First-principles data

With DFT (PBEsol), we obtain for neutral Ge_Si (site 4 of 4) in Ge7Si4C in No. 8 (36-atom cell) a density of states within about 0.4 eV of the Fermi level of 0.098 states/eV per atom. With r2SCAN meta-GGA, we obtain for Ca5Cu2Cd in No. 140 a density of states within about 0.4 eV of the Fermi level of 0.654 states/eV per atom. Calculations on Co2AlSi2 in No. 164 with MS-B86bl yield a density of states within about 0.4 eV of the Fermi level of 0.325 states/eV per atom. With r²SCAN+rVV10, we obtain for neutral Ni_Rh (site 3 of 3) in Rh5Ni2 in No. 139 (35-atom cell) a density of states within about 0.4 eV of the Fermi level of 1.279 states/eV per atom, a spin polarisation near the Fermi level of -18.27 %, a net spin moment of the cell of 16.47 μB and a largest spin moment on one atom of 0.937 μB. With DFT-LDA, we obtain for neutral V_Ca (site 2 of 5) in SrCa11 in No. 123 (24-atom cell) a density of states within about 0.4 eV of the Fermi level of 1.245 states/eV per atom. Calculations on Li substituting for Mg in MgAu3Cu in C2/c (1 in 6) with OFR2 yield a density of states within about 0.4 eV of the Fermi level of 0.291 states/eV per atom. Calculations on Fe_Cu (site 2 of 3) in Ca2Cu4AlGe3 in No. 21 (1 in 12) with r2SCAN meta-GGA yield a density of states within about 0.4 eV of the Fermi level of 0.383 states/eV per atom, a spin polarisation near the Fermi level of -2.58 % and a largest spin moment on one atom of 2.732 μB. Calculations on Ni4Cu in I4/mmm with r2SCAN meta-GGA yield a density of states within about 0.4 eV of the Fermi level of 1.074 states/eV per atom, a spin polarisation near the Fermi level of -71.84 %, a shear modulus (Hill average) of 93.79 GPa, a Young's modulus (Hill average) of 244.2 GPa, a largest spin moment on one atom of 0.814 μB and a Poisson's ratio (Hill average) of 0.302.